First-principles data

amorphous HfO$_{2}$ surface with 6.7 F atoms per nm², reaction F* + Hf(NMe2)4 → NMe2* + HfF(NMe2)3 (Hf(NMe2)4 = tetrakis(dimethylamido)hafnium), 1.19 nm² cell; r2SCAN+rVV10 (remark: one patch of a glass that a learned potential made; the slab has a lower form); N–Hf bond length of the newly formed bond in the product 2.01 Å